Computed values

Q: What does GGA-PBEsol give for the (112̄0) trigonal Ti₃AlN₄ surface [P3m1] (8.0 Å film)?
A: The work function is 3.49 eV.

Task: estimate the LAK result for the (001) β-SbO₂ surface [C2/c] (11.7 Å film) (remark: doubtful: it includes the strain energy of another functional's geometry).
Answer: surface energy 1.80 J/m²

Q: What does GGA-PBE give for a neutral C vacancy (next to 3 Hf and 3 Zr) in Hf3ZrC4 [R-3m] (32-atom cell)?
A: The mean outward shift of the defect site's first shell of neighbours is 0.072 Å and the largest shift of a host atom is 0.074 Å.

Q: What does GGA-PBEsol give for the (112̄0) trigonal Zn₂STe surface [P3m1] (4.0 Å film)?
A: The electron affinity is 2.96 eV.

Q: What does GGA-PBE give for the (11-20) surface of YScInN3 [P3m1] (5.0 Å film)?
A: The ionization potential is 3.59 eV.

Q: What does r2SCAN+rVV10 give for cubic Zr₃TiC₄ [Pm3̄m]?
A: The density of states within about 0.4 eV of the Fermi level is 0.140 states/eV per atom.

Task: estimate the PBEsol+D3(BJ) result for rhombohedral NaNCO [R3m].
Answer: computed widest gap near the Fermi level 4.505 eV and computed gap between filled and empty levels 4.505 eV

Q: What does PBE+D3(BJ) give for Bi_Sb in rhombohedral SbGaSe₂Te [R3m] (1 in 7)?
A: The density of states within about 0.4 eV of the Fermi level is 0.186 states/eV per atom.

Task: estimate the LDA result for the (100) rutile HfO₂ surface [P4₂/mnm] (4.8 Å film).
Answer: computed band gap 4.20 eV
In experiments on bulk HfO2 (phase not stated), the band gap is 5.65 eV (indirect).

Task: estimate the LDA result for orthorhombic Sc₆InGaN₈ [Immm].
Answer: volume 10.9 Å³ per atom

Task: estimate the LDA result for the (110) tetragonal Mg₃ZnS₄ surface [P4/mmm] (7.6 Å film).
Answer: mean distance to the nearest neighbour 2.473 Å, distance between the film's outermost nuclei 5.309 Å and shortest distance between two atoms 2.362 Å

Q: What does GGA-PBEsol give for the (001) rutile VO₂ surface (7.0 Å film)?
A: The surface energy is 1.44 J/m².